Task: estimate the r2SCAN result for intermetallic BaTiBi3 (P6_3/mmc).
Answer: lattice constant a 7.620 Å and lattice constant c 6.371 Å

Task: estimate the r2SCAN result for a Co substitutional on Nb (CoNb) (3-fold site) in hexagonal perovskite Nb4Ba5O15 (substitution level 1/4).
Answer: lattice constant a 5.770 Å, lattice constant c 11.73 Å, mean distance from the doped site to its 3 nearest neighbours 1.737 Å and change in volume per atom -2.103 %

Q: What does r2SCAN give for La4PAs3 (Cmmm)?
A: The lattice constant a is 8.718 Å, the lattice constant b is 12.33 Å, the lattice constant c is 4.358 Å, the density is 5.754 g/cm³, the mean distance to the nearest neighbour is 3.071 Å and the mean distance from As to its 6 nearest neighbours is 3.089 Å.

Q: What does r2SCAN give for Mg substituting for Ga in InGaZnO4 (R3m) (1 in 4)?
A: The lattice constant a is 3.316 Å, the lattice constant c is 25.75 Å, the mean distance from the doped site to its 5 nearest neighbours is 2.009 Å and the change in volume per atom is 0.270 %.

Task: estimate the HSE06 result for a Br substitutional on S (BrS) (site 1 of 3) in CaBaGeS4 (P2_1/m) (substitution level 1/16).
Answer: lattice constant a 6.737 Å, lattice constant b 6.789 Å, lattice constant c 8.483 Å, mean distance from the doped site to its nearest neighbour 2.968 Å and change in volume per atom 1.716 %

Q: What does r2SCAN give for barium iron tin oxide (Ba3FeSn2O9) (P-3m1)?
A: The lattice constant a is 5.755 Å and the lattice constant c is 7.061 Å.

Q: What does r²SCAN+rVV10 give for a Bi substitutional on Te (BiTe) (site 5 of 6) in Mo3HfSe2Te6 (P3m1) (substitution level 1/24)?
A: The lattice constant a is 3.562 Å, the lattice constant c is 27.82 Å, the mean distance from the doped site to its 3 nearest neighbours is 2.879 Å and the change in volume per atom is 0.015 %.

Task: estimate the PBEsol result for intermetallic Fe3Ga (Pm-3n).
Answer: lattice constant a 4.529 Å

Q: What does HSE06 give for AuCuK2Cl2Br4 (I4/mmm)?
A: The lattice constant a is 7.572 Å, the lattice constant c is 10.74 Å, the density is 3.932 g/cm³, the mean distance to the nearest neighbour is 2.634 Å and the mean distance from K to its 12 nearest neighbours is 3.807 Å.

Q: What does r2SCAN give for intermetallic Ca4ZnAl (P4/mmm)?
A: The lattice constant a is 3.725 Å and the lattice constant c is 13.31 Å.

Task: estimate the r2SCAN result for cesium gallium hydride (CsGaH4) (Pnma).
Answer: lattice constant a 10.02 Å, lattice constant b 5.871 Å and lattice constant c 7.885 Å

Task: estimate the r2SCAN result for intermetallic MgIn9Ga2 (P4/mmm) (remark: doubtful: the k-mesh, or the interpolation on it, may be too coarse).
Answer: lattice constant a 4.511 Å and lattice constant c 14.29 Å

Task: estimate the r2SCAN result for an Ir substitutional on Pt (IrPt) (site 1 of 3) in PtS (platinum(II) sulfide) (P4_2/m) (substitution level 1/16).
Answer: lattice constant a 6.446 Å, lattice constant c 6.628 Å, mean distance from the doped site to its 4 nearest neighbours 2.321 Å and change in volume per atom 0.057 %

Q: What does r2SCAN give for Al2RuNiMn2Ti2 (P-4m2)?
A: The lattice constant a is 4.269 Å, the lattice constant c is 5.923 Å, the density is 6.451 g/cm³, the mean distance to the nearest neighbour is 2.576 Å and the mean distance from Ru to its 14 nearest neighbours is 2.751 Å.

Task: estimate the r2SCAN result for a Zn substitutional on Mo (ZnMo) in scheelite-type strontium molybdate (I4_1/a) (substitution level 1/8).
Answer: lattice constant a 5.423 Å, lattice constant c 12.05 Å, mean distance from the doped site to its 4 nearest neighbours 1.918 Å and change in volume per atom 0.976 %

Q: What does r2SCAN give for intermetallic Ba5Pd2Bi (Fmmm)?
A: The lattice constant a is 12.50 Å, the lattice constant b is 12.50 Å and the lattice constant c is 15.61 Å.

Task: estimate the r2SCAN result for V substituting for Ti (12-fold site) in Ti3B2 (P4/mbm) (1 in 18).
Answer: lattice constant a 6.018 Å, lattice constant c 3.211 Å, mean distance from the doped site to its 12 nearest neighbours 2.616 Å and change in volume per atom -0.958 %

Task: estimate the HSE06 result for Ti substituting for Ge in ZnGeO3 (Pnma) (25% Ti).
Answer: lattice constant a 5.109 Å, lattice constant b 7.344 Å, lattice constant c 5.012 Å, mean distance from the doped site to its 6 nearest neighbours 1.950 Å and change in volume per atom 1.702 %

Task: estimate the PBEsol result for samarium cobalt germanide (SmCo2Ge2) (I4/mmm).
Answer: lattice constant a 3.931 Å, lattice constant c 10.27 Å, density 8.652 g/cm³, mean distance to the nearest neighbour 2.467 Å and shortest distance between two atoms 2.311 Å
Experimentally, it has a = 4.016, c = 10.133 Å (CeAl2Ga2 type).

Task: estimate the HSE06 result for barium manganese oxide (Ba2MnO3) (C2/c) (remark: not the ground state).
Answer: lattice constant a 5.955 Å, lattice constant b 11.51 Å, lattice constant c 12.63 Å and β of the conventional cell 93.35 °

Task: estimate the r2SCAN result for a Mg substitutional on Zn (MgZn) (site 1 of 3) in cadmium zinc selenide (CdZn3Se4) (Cm) (substitution level 1/12).
Answer: lattice constant a 15.21 Å, lattice constant b 4.087 Å, lattice constant c 7.097 Å, mean distance from the doped site to its 4 nearest neighbours 2.549 Å and change in volume per atom 0.922 %

Task: estimate the r2SCAN result for an In substitutional on Sn (InSn) in intermetallic Ca2Pt2Sn (C2/m) (substitution level 1/6).
Answer: lattice constant a 9.875 Å, lattice constant b 5.760 Å, lattice constant c 4.446 Å, mean distance from the doped site to its 4 nearest neighbours 2.692 Å and change in volume per atom -0.057 %

Q: What does r²SCAN+rVV10 give for a W substitutional on Sb (WSb) in SnSb2Te4 (R-3m) (substitution level 1/8)?
A: The lattice constant a is 4.310 Å, the lattice constant c is 41.83 Å, the mean distance from the doped site to its 6 nearest neighbours is 2.829 Å and the change in volume per atom is -1.660 %.

Q: What does r2SCAN give for a Tl substitutional on Ge (TlGe) in Cd2GeAs4 (Pnma) (substitution level 1/4)?
A: The lattice constant a is 7.285 Å, the lattice constant b is 7.580 Å, the lattice constant c is 12.80 Å, the mean distance from the doped site to its 4 nearest neighbours is 2.677 Å and the change in volume per atom is 1.802 %.

Task: estimate the r2SCAN result for intermetallic FeCo2PtNi4 (P4/mmm).
Answer: lattice constant a 5.034 Å and lattice constant c 3.630 Å

Task: estimate the r2SCAN result for an As substitutional on Ti (AsTi) (site 2 of 2) in D024 Pd3Ti (with 8.33% arsenic).
Answer: lattice constant a 5.516 Å, lattice constant c 8.983 Å, mean distance from the doped site to its 12 nearest neighbours 2.788 Å and change in volume per atom 0.270 %

Task: estimate the PBEsol result for a Na substitutional on Ge (NaGe) in manganese cobalt germanide (MnCo2Ge) (Fm-3m) (with 25% sodium).
Answer: lattice constant a 5.678 Å, mean distance from the doped site to its 8 nearest neighbours 2.541 Å and change in volume per atom 1.314 %

Task: estimate the r2SCAN result for a Nb substitutional on Hf (NbHf) (6-fold site) in hafnium silicide (Hf3Si2) (P4/mbm) (with 4.17% niobium).
Answer: lattice constant a 6.993 Å, lattice constant c 3.645 Å, mean distance from the doped site to its 6 nearest neighbours 2.734 Å and change in volume per atom -0.619 %

Task: estimate the r2SCAN result for cesium silver gold telluride (Cs2AgAuTe2) (P-6m2).
Answer: lattice constant a 4.793 Å and lattice constant c 11.26 Å

Q: What does r2SCAN give for Zn4K2SrRb5Ge4 (Cm) (well-separated dopants)?
A: The lattice constant a is 16.22 Å, the lattice constant b is 11.88 Å, the lattice constant c is 10.78 Å and the shortest distance between the two Sr atoms is 5.941 Å.

Task: estimate the rVV10 result for a Gd substitutional on Ta (GdTa) in 2H-tantalum disulfide (with 25% gadolinium).
Answer: lattice constant a 3.436 Å, lattice constant c 12.26 Å, mean distance from the doped site to its 6 nearest neighbours 2.704 Å and change in volume per atom 5.352 %

Task: estimate the HSE06 result for a Sb substitutional on Te (SbTe) (6-fold site) in La2Te3MoO12 (Pnma) (substitution level 1/12).
Answer: lattice constant a 7.452 Å, lattice constant b 11.70 Å, lattice constant c 13.64 Å, mean distance from the doped site to its 2 nearest neighbours 1.910 Å and change in volume per atom 0.310 %